Calculated properties

We ran DFT (PBE) on Tl₄SiS₄ (F4̄3m) and found that its magnetic moment per atom is 0.00 μ_B/atom.

We ran r2SCAN+rVV10 on Mg₃CdTe₄ (P4̄m2) and found that its D_calc is 4.29 g/cc, its decomposition energy (negative if stable) is 0 meV/atom and its E_coh is 3.00 eV atom⁻¹.

When La2PdGe6 (Cm) is calculated with DFT (r2SCAN), the magnetic moment per atom is 0.00 μ_B/atom.

When Cs₂CuAuSe₆ (C2) is calculated with DFT (r2SCAN), the atomic volume is 31.4 Å3/atom.